Computed values

C₁₁H₈BrN₃O in P1̄, No. 2, external pressure of 2 GPa by HSE06+D3 => maximum first-shell Br–neighbour separation r_max 1.877 Å, ΔV/V -11.67 %
C₈H₆BrN₃O₂ in P1̄, No. 2, (001)-plane biaxial strain: +2.4% by r²SCAN+D3(BJ) => maximum first-shell Br–neighbour separation r_max 1.895 Å, strain component in the direction normal to (001) -1.784 %
TiBr₂Cl in Amm2, No. 38, (100)-plane biaxial strain: -1% by HSE06+D3 => maximum first-shell Br–neighbour separation r_max 2.595 Å, strain component in the direction normal to (100) 0.095 %
BrI in Cmcm, -2% biaxial strain in the (001) plane by HSE06+D3 => maximum first-shell Br–neighbour separation r_max 2.713 Å, strain component in the direction normal to (001) 1.353 %
elemental bromine in C2/m, No. 12, external pressure of 2 GPa by r²SCAN+D3(BJ) => maximum first-shell Br–neighbour separation r_max 2.319 Å, ΔV/V -12.83 %
AuSe₂Br₆ in P1̄, No. 2 by r²SCAN+D3(BJ) (remark: doubtful) => maximum first-shell Br–neighbour separation r_max 2.540 Å
Na₂ZnBr₄ in Cmmm, No. 65, (001)-plane biaxial strain: -1% by DFT-HSE06 => maximum first-shell Br–neighbour separation r_max 2.937 Å, strain component in the direction normal to (001) 0.582 %
MnRuBr6 in C2/m, -2.4% biaxial strain in the (010) plane by r²SCAN+rVV10 => maximum first-shell Br–neighbour separation r_max 2.695 Å, strain component in the direction normal to (010) 1.579 %